formula	space group	functional	result
Cs2Mg(SCN)4·2H2O	C2/c	r²SCAN+rVV10 shifted to the HSE06 gap	refractive index at long wavelengths 1.81; electronic permittivity 3.28; refractive index at 589 nm 1.85; birefringence at long wavelengths 0.314; birefringence at 589 nm 0.351; Abbe number 27
lithium manganese vanadium fluoride LiMnVF6	P321	r²SCAN+U shifted to the HSE06 gap	refractive index at long wavelengths 1.52; electronic permittivity 2.31; refractive index at 589 nm 1.53; birefringence at long wavelengths 0.004; birefringence at 589 nm 0.003; Abbe number 64
C5H6N2O2S	P-1	r²SCAN+rVV10 shifted to the HSE06 gap	refractive index at long wavelengths 1.76; electronic permittivity 3.08; refractive index at 589 nm 1.79; birefringence at long wavelengths 0.309; birefringence at 589 nm 0.346; Abbe number 28
C14H11BrN2O4	P-1	r²SCAN+rVV10 shifted to the HSE06 gap	refractive index at long wavelengths 1.90; electronic permittivity 3.62; refractive index at 589 nm 2.03; birefringence at long wavelengths 0.615; birefringence at 589 nm 0.770; onset of direct absorption at 1 per μm 2.60 eV
C28H26Cu2N6S4	P-1	r²SCAN+rVV10 shifted to the HSE06 gap	refractive index at long wavelengths 1.93; electronic permittivity 3.72; refractive index at 589 nm 2.01; birefringence at long wavelengths 0.580; birefringence at 589 nm 0.682; onset of direct absorption at 1 per μm 1.75 eV
PuAcN2Br	P2_1/m	r²SCAN shifted to the HSE06 gap	refractive index at long wavelengths 2.47; electronic permittivity 6.08; refractive index at 589 nm 2.57; birefringence at long wavelengths 0.476; birefringence at 589 nm 0.720; onset of direct absorption at 1 per μm 1.89 eV
strontium yttrium manganese selenide SrYMnSe4	P2_1/m	r²SCAN+rVV10 shifted to the HSE06 gap	refractive index at long wavelengths 3.65; electronic permittivity 13.3; birefringence at long wavelengths 2.438; birefringence at 589 nm 2.028; onset of direct absorption at 1 per μm 0.96 eV; theoretical onset above band gap 0.01 eV
calcium gallium oxide CaGa4O7	Pmn2_1	r²SCAN shifted to the HSE06 gap	refractive index at long wavelengths 1.72; electronic permittivity 2.95; refractive index at 589 nm 1.75; birefringence at long wavelengths 0.019; birefringence at 589 nm 0.019; Abbe number 37
RbAs4O6I	P6/mmm	r²SCAN+rVV10 shifted to the HSE06 gap	refractive index at long wavelengths 2.04; electronic permittivity 4.17; refractive index at 589 nm 2.11; birefringence at long wavelengths 0.157; birefringence at 589 nm 0.182; Abbe number 20
KMgCo2Cl8	P-1	r²SCAN+U+rVV10 shifted to the HSE06 gap	refractive index at long wavelengths 3.16; electronic permittivity 9.99; refractive index at 589 nm 1.66; birefringence at long wavelengths 2.304; birefringence at 589 nm 0.402; onset of direct absorption at 1 per μm 0.44 eV
thallium iridium fluoride Tl3IrF6	Immm	r²SCAN shifted to the HSE06 gap	refractive index at long wavelengths 1.82; electronic permittivity 3.33; refractive index at 589 nm 1.87; birefringence at long wavelengths 0.041; birefringence at 589 nm 0.048; Abbe number 26
neptunium titanium oxide NpTi2O6	C2/m	r²SCAN shifted to the HSE06 gap	refractive index at long wavelengths 2.16; electronic permittivity 4.68; refractive index at 589 nm 2.22; birefringence at long wavelengths 0.025; birefringence at 589 nm 0.027; Abbe number 27